DFT results

gaseous MgCpPh, name: (cyclopentadienyl)(phenyl)magnesium by ωB97M-V without VV10//ωB97X-D3(BJ) (remark: not checked against measurements) -> mean static electronic polarizability 21.6 Å³
gaseous AsH(NEtMe)2, name: bis(ethylmethylamino)arsine by ωB97M-V without VV10//ωB97X-D3(BJ) (remark: not checked against measurements) -> mean static electronic polarizability 18.6 Å³
gaseous PtCpMe3, name: (cyclopentadienyl)trimethylplatinum by ωB97M-V without VV10//ωB97X-D3(BJ) (remark: not checked against measurements) -> mean static electronic polarizability 19.8 Å³